Task: estimate the DFT-HSE06 result for As on Si's site next to a vacancy of Si in 4H-SiC (space group P63mc) (in its lowest form at each charge) (remark: its two charges lie on unlike sites or axes; not checked against measurements).
Answer: (2-/3-) charge transition level above the VBM 2.82 eV, dε(-2/-3)/dP, referenced to the VBM 8 meV/GPa and pressure coefficient of the (-2/-3) transition level relative to the conduction band, as depth below the CBM -6 meV/GPa